Calculated properties

* a-Lu0.7Y0.3O1.29N0.14/GaN insulator-semiconductor interface: r2SCAN with hybrid band edges (remark: a learned potential made the glass; this method failed a lab check: barrier for electrons) conduction band step from GaN to Lu0.7Y0.3O1.29N0.14 1.135 eV